[DFT-PBEsol] AgO (P4_2/mmc), (001) plane strained biaxially by +1.6%, remaining dimensions unchanged: mean distance to the nearest neighbour = 2.136 Å, shortest distance from O to its first shell of neighbours = 2.136 Å, longest distance from O to its first shell of neighbours = 2.136 Å
[DFT-PBEsol] InCu7O4 (C2/m): lattice constant a = 6.309 Å, lattice constant b = 5.919 Å, lattice constant c = 9.129 Å, density = 6.189 g/cm³, mean distance to the nearest neighbour = 1.881 Å, β of the conventional cell = 101.0 °
[DFT-PBE] Sr2TiN2Br2 (I4/mmm), 10 GPa: volume = 17.8 Å³ per atom
[DFT-PBEsol] CuBiO2 (R-3m) (remark: doubtful): density of states within about 0.2 eV of the Fermi level = 0.142 states/eV per atom
[r2SCAN+D3(BJ)-ATM] WMoS2Se2 (P-6m2), +0.5% (0001) biaxial strain: energy relative to the unstrained cell = 0.791 meV/atom, mean in-plane stress, positive in tension = 1.297 GPa
[DFT-r2SCAN] FePdCo2 (I4/mmm), +2.4% (001) biaxial strain: strain normal to the (001) plane = -3.057 %
[mBJ] YPb2TaO6 (Pmm2): mean electron effective mass = 0.46 electron masses
[DFT-PBEsol] BiScSeTe2, ultrathin sheet, uniaxial strain ε_xx = +4.8%, x ∥ shortest lattice vector: ionization potential = 5.55 eV
[DFT-PBEsol] BaPbTi2O6 (P4/mmm) (remark: doubtful): hole mass (harmonic mean over directions) = 1.422 m_e
[PBE+U] Gd2Zn6Si3 (P-62m): theoretical gap between filled and empty bands at the mesh's k-points, which can be wider than the band gap (0 if under 0.1 eV) = 0.00 eV
[DFT-PBEsol] berlinite (AlPO4) (P3_121), (0001) plane strained biaxially by +1.6%, remaining dimensions unchanged: mean distance to the nearest neighbour = 1.570 Å, shortest distance from Al to its first shell of neighbours = 1.745 Å, longest distance from Al to its first shell of neighbours = 1.748 Å
[DFT-PBE] LiTiPt2 (Fm-3m): volume = 14.6 Å³ per atom